Calculated properties

Cu2Ta (I4/mmm)
functional: DFT-HSE06
volume per atom: 14.0 Å^3/atom

titanite-type CaGe2O5 (C2/c), -1.2% biaxial strain in the (100) plane
functional: rMS-RPBEl
calculated energy band gap: 3.34 eV

Mn2Ir4TlAl (P4/mmm)
functional: DFT-r2SCAN
remark: not the ground state
mean density of states in a window of roughly ±0.2 eV centred on EF: 0.615 states/eV per atom
spin polarization ratio near the Fermi energy: 49.48 %
GH: 56.78 GPa
VRH-averaged elastic modulus E: 155.9 GPa
single-crystal elastic constant C11: 302.1 GPa
single-crystal elastic constant C12: 103.1 GPa

Al2GaP3 (Immm)
functional: DFT-HSE06
mean density of states in a window of roughly ±0.2 eV centred on EF: 0.337 states/eV per atom